Computed values

compound & space group & case & measured & theory & remark & result \\
\hline
Cs2PdS2 & Immm, No. 71 & (010) surface plane, thickness t = 7.4 Å & - & DFT (r2SCAN) & - & specific surface energy 0.45 J m-2 \\
Rh2Ni3 & Immm, No. 71 & - & - & hybrid DFT (HSE06) & doubtful: it includes the strain energy of another functional's geometry & heat of formation -0.08 eV/atom \\
Y6BiP2Te3 & P-1, No. 2 & - & - & DFT-PBEsol & - & electronic density of states near the Fermi level (within about 0.4 eV) 0.328 states/eV per atom \\
DyCuAl & P-62m, No. 189 & - & saturation moment per atom = 2.89 μB (Fe2P type, printed per rare-earth atom) & HSEsol & - & magnetic moment 1.76 Bohr magnetons per atom \\
CoCuSn4 & R-3m, No. 166 & (11-20) surface plane, thickness t = 4.4 Å & - & hybrid DFT (HSE06) & - & electronic density of states near the Fermi level (within about 0.2 eV) 0.432 states/eV per atom \\
BiAsSe & Pnma & Te substituting for As, 1 in 8 & - & MS1 & - & electronic density of states near the Fermi level (within about 0.4 eV) 0.193 states/eV per atom \\
LaNi2Ga & R-3m, No. 166 & Co dopant on a Ni site, 1 out of 16 & - & DFT (r2SCAN) & - & electronic density of states near the Fermi level (within about 0.4 eV) 0.685 states/eV per atom \\
Mg3TiRh4 & P4/mmm & Pt substituting for Rh, 1 in 16 & - & DFT-PBEsol & - & substitutional energy -0.80 eV \\
Mg3Zr2Ga3 & Pmmm, No. 47 & Ag dopant on a Mg site (site 1 of 3), 1 out of 12 & - & DFT (r2SCAN) & - & substitutional energy -0.11 eV \\
HfTiSi & Pnma, No. 62 & (010) surface plane, thickness t = 7.3 Å & - & DFT (r2SCAN) & - & work function 3.76 eV \\
Sc7Si2Te2 & Imm2, No. 44 & Al dopant on a Si site, 1 out of 6 & - & hybrid DFT (HSE06) & - & substitutional energy 1.13 eV \\
Sr2CdBi2 & Cmc21, No. 36 & - & - & MACE-MPA-0 (machine-learned potential) & - & G_VRH 12.69 GPa; Young's modulus (Voigt–Reuss–Hill average) 32.27 GPa; ω_max(Γ) of the simulation cell 127.7 cm⁻¹; Voigt-Reuss-Hill Poisson ratio ν_VRH 0.271; vL (polycrystal) 2.468 km s⁻¹; polycrystalline shear wave velocity 1.383 km s⁻¹ \\